Calculations on Ba₂Mg(BO₃)₂ (R3̄m) with r2SCAN yield a formation energy from the elements of -3.02 eV atom⁻¹.

With PBEsol, we obtain for FeCoSn₂ (P2/m) a formation energy from the elements of -0.07 eV atom⁻¹.

Calculations on BaCu2O2 (I41/amd) with r2SCAN+U+rVV10 yield a formation energy from the elements of -1.58 eV atom⁻¹.

Calculations on MoSn₂ (P6₂22) with vdW-DF-cx yield a formation energy from the elements of -0.02 eV atom⁻¹.